Calculated properties

When manganotapiolite (MnO₆Ta₂) (on the lattice of MgTa2O6) is calculated with GGA-PBE, the largest spin moment on one atom is 4.728 μB.
We ran GGA-PBE on TiNbB2 (P4/mmm) and found that its elastic constant C13 is 75.45 GPa, its elastic constant C33 is 460.8 GPa, its elastic constant C44 is 92.70 GPa, its Drude plasma energy (mean over directions) is 6.076 eV, its Drude plasma energy (in the basal plane) is 6.046 eV and its Drude plasma energy (along c) is 6.135 eV.
When AgLi6BiO6 (R-3m) is calculated with revPBE+D3(BJ), the mean electron effective mass is 0.33 electron masses.
When Ga3AlAs4 (Pm) (+2% biaxial strain in the (001) plane) is calculated with GGA-PBEsol, the hole mass (harmonic mean over directions) is 0.089 m_e and the mean in-plane stress, positive in tension is 3.027 GPa.
We ran MACE-MPA-0 (machine-learned potential) on Au₂InPbSn₂ (R3m) and found that its volume is 26.6 Å³ per atom.
We ran GLLB-SC on GeHfO₈Ti₂ (Pmm2) and found that its mean electron effective mass is 0.62 electron masses.
When AlGa3O6 (Cm) (-1% uniaxial strain along [001]) is calculated with GGA-PBE, the energy relative to the unstrained cell is 0.794 meV/atom and the uniaxial stress, positive in tension is -2.310 GPa.
We ran GGA-PBEsol on a sheet of CoBr2 (+2.4% uniaxial strain along a shortest lattice vector, other dimensions held) and found that its net magnetic moment is 1.00 μB per atom.
When K₄Mn₃O₆ (P1̄) is calculated with PBE+U, the net magnetic moment is 0.00 μB per atom.
We ran revPBE on baddeleyite-type HfO₂ (remark: doubtful: it includes the strain energy of another functional's geometry) and found that its energy relative to the fluorite structure is -101.0 meV/atom.
When Cu₃Ir (Cmmm) is calculated with MACE-MPA-0 (machine-learned potential) (remark: without LO-TO splitting), the highest zone-center phonon frequency is 232 cm⁻¹.
When CaSrTi2O6 (Pmm2) (-0.5% biaxial strain in the (001) plane) is calculated with GGA-PBE, the energy relative to the unstrained cell is 0.346 meV/atom and the mean in-plane stress, positive in tension is -0.919 GPa.
When FeMg₂MnO₆ (P4/mmm) is calculated with DFT-LDA, the density of states within about 0.2 eV of the Fermi level is 0.392 states/eV per atom, the spin polarisation near the Fermi level is 16.48 % and the largest spin moment on one atom is 2.427 μB.
We ran HSEsol on rhombohedral BiFeO3 (R3c) and found that its calculated smallest direct gap is 3.303 eV and its largest spin moment on one atom is 3.923 μB. In the lab, it shows an ordered moment of 3.7 μB (perovskite, for Fe, neutron diffraction).
We ran GGA-PBEsol on In3AsSb2 (I-4m2) (+2.25% biaxial strain in the (001) plane) and found that its energy relative to the unstrained cell is 5.801 meV/atom and its mean in-plane stress, positive in tension is 1.270 GPa.
When YScIn2Al2N6 (P3m1) is calculated with HSE, the calculated band gap is 2.57 eV.